First-principles data

## HfZr₂S₂Se₄ (P3m1, no. 156), -1.5% equibiaxial strain in (0001)
rev-vdW-DF2 results
reflectance R at λ = 589 nm: 46.19 %
index of refraction at 589 nm: 3.040
extinction coefficient k at 589 nm: 2.505
index of refraction at 193 nm: 1.664
extinction coefficient k at 193 nm: 1.858

## NiCo4Ge2 (R-3m), +0.75% biaxial strain in the (0001) plane
BEEF-vdW results
net spin moment: 0.3 μB/atom

## Ga₂Ir₂Fe₂TaZr (P-4m2, no. 115)
MACE-MPA-0 (machine-learned potential) results
ΔHf: -0.5 eV atom⁻¹

## Mg2Zn2TeS3 (Cm)
HSE06 hybrid DFT results
remark: doubtful
directionally averaged hole effective mass (harmonic mean): 0.447 m_e

## Ga₄Ta₂Sc (I4/mmm, no. 139)
r2SCAN+D3(BJ)-ATM results
average DOS within approximately ±0.2 eV of the Fermi level: 0.349 states/eV per atom

## Zn₂Hg₄Se₅Te (P3m1, no. 156)
rSCAN results
calculated energy gap: 0.0 eV

## AlIn₄P₂As₃ (R3m, no. 160)
MACE-MPA-0 (machine-learned potential) results
G_Hill: 24.96 GPa
E_VRH: 66.14 GPa
stiffness matrix element C11: 104.1 GPa
stiffness matrix element C12: 46.77 GPa
stiffness matrix element C13: 37.72 GPa
stiffness matrix element C33: 113.6 GPa

## ZnAg₂FeO₄ (P2/m, no. 10), spin-parallel state
r2SCAN meta-GGA results
net spin moment: 0.5 μB/atom

## Ag₃ZnTi₄Zr₄ (I4mm, no. 107)
SOGGA results
average DOS within approximately ±0.4 eV of the Fermi level: 0.915 states/eV per atom

## silica (SiO₂) (P1, no. 1)
DFT (PBEsol) results
εs: 3
lab value: SiO2 (amorphous, quartz glass): static permittivity 3.8

## HfZrO4 (P21/c)
DFT (PBEsol) results
remark: without LO-TO splitting
highest Γ-point phonon frequency: 784 cm⁻¹

## CaAg₂SiS₄ (Pmn2₁, no. 31)
r2SCAN meta-GGA results
ΔHf: -0.9 eV atom⁻¹